r2SCAN predicts that the Zn-containing symmetric tilt CSL boundary Σ13 (431)[$\bar{1}$11] in fcc-Cu (1.02 solute atoms per nm²) (remark: this method missed its lab check) has a minimum segregation energy over all sites, relative to the most stable bulk Cu site (negative if bound) of -0.19 eV.